TiAuSi2 in P4/mmm was studied in r2SCAN+SOC, where its density of states within about 0.2 eV of the Fermi level equals 0.500 states/eV per atom and its mean Fermi velocity equals 4.323 10⁵ m/s. Co2Ni3Ag in P4/mmm (-1.5% biaxial strain in the (001) plane) was studied in HSE06, where its density of states within about 0.2 eV of the Fermi level equals 0.347 states/eV per atom, its spin polarisation near the Fermi level equals -38.81 %, its largest spin moment on one atom equals 2.079 μB and its mean in-plane stress, positive in tension equals -5.061 GPa. rhombohedral potassium tantalum oxide (KTaO$_{3}$) in R$\bar{3}$ was studied in MACE-MPA-0 (machine-learned potential), where its lowest optical phonon at the zone centre (negative if imaginary) equals 92.23 cm⁻¹. Within PET-OMat-S (machine-learned potential), tetragonal AlIrZn$_{2}$ intermetallic in I$\bar{4}$m2 (remark: without LO-TO splitting) is found to have a top optical phonon of 284 cm-1. Within optB88-vdW, zircon-type ScVO4 in I41/amd (at 8 GPa) is found to have a lowest optical phonon at the zone centre (negative if imaginary) of -44.60 cm⁻¹. cubic strontium zinc oxide Sr$_{3}$ZnO in Pm$\bar{3}$m was studied in SevenNet-0 (machine-learned potential), where its bulk modulus equals 41 GPa. Ag2In2S3Se in C2 was studied in PBEsol, where its volume equals 24.6 Å³/atom. Within MS-PBEl, rock-salt ZrC in Fm-3m (-1.5% biaxial strain in the (110) plane) is found to have a density of states within about 0.2 eV of the Fermi level of 0.142 states/eV per atom, an energy relative to the unstrained cell of 9.853 meV/atom and a mean in-plane stress, positive in tension of -7.893 GPa. hexagonal CaCdSn intermetallic in P6$_{3}$mc was studied in rMS-RPBEl, where its density of states within about 0.2 eV of the Fermi level equals 0.123 states/eV per atom. Within PBEsol, hexagonal ordered Mg$_{0.875}$Zn$_{0.125}$ in P$\bar{6}$m2 is found to have an energy of formation of 0.00 eV/atom. rhombohedral Ba$_{3}$Bi$_{2}$ intermetallic in R$\bar{3}$ (same cell size and shape as Sr$_{3}$Bi$_{2}$) was studied in HSE06, where its calculated smallest direct gap equals 0.250 eV. Within r²SCAN, monoclinic IrClBr$_{3}$ in Cc is found to have a net moment of 0.20 μB/atom. Within BLYP, monoclinic Ba$_{2}$Ag$_{2}$S$_{2}$Se in C2/m (remark: doubtful: it includes the strain energy of another functional's geometry) is found to have an energy of formation of -1.28 eV/atom. orthorhombic TaMoZnPt intermetallic in Pmmm was studied in PBEsol, where its energy of formation equals -0.27 eV/atom. BaCaSr4In2O2 in I4/mmm was studied in r²SCAN, where its density equals 4.683 g/cm³, its mean distance to the nearest neighbour equals 2.782 Å, its lattice constant a equals 7.303 Å, its lattice constant c equals 10.50 Å, its mean distance from Ba to its 2 nearest neighbours equals 2.790 Å and its mean distance from Ca to its 2 nearest neighbours equals 2.459 Å. Within MACE-MPA-0 (machine-learned potential), tetragonal NiCu$_{2}$Al intermetallic in I4/mmm is found to have an energy of formation of -0.28 eV/atom.